Calculated properties

Formula  Symmetry  Case  Theory  Remark  Result
Cd4Se5Sn  I4/mmm  -  r2SCAN meta-GGA  -  density of states within about 0.2 eV of the Fermi level 0.136 states/eV per atom
AgH6IrK2  P-3m1  -  LDA+SOC  -  bulk modulus 27 GPa
KNbO3  R-3  -  TM  -  calculated smallest direct gap 4.205 eV
In2Ti3V  P4/mmm  at 10 GPa  SOGGA11  without LO-TO splitting  highest zone-center phonon 283 cm⁻¹
Sc3Se2SF3  R32  -  r2SCAN meta-GGA  without LO-TO splitting  highest zone-center phonon 379 cm⁻¹
AlGaP2  R3m  -  PET-OMAD-S (machine-learned potential)  without LO-TO splitting  highest zone-center phonon 432 cm⁻¹
stannite CdCu2GeTe4  -  -1.6% uniaxial strain along [001]  DFT (PBEsol)  -  volume 27.8 Å³ per atom
LaAlSeS  Pm  -  TM  -  calculated smallest direct gap 0.943 eV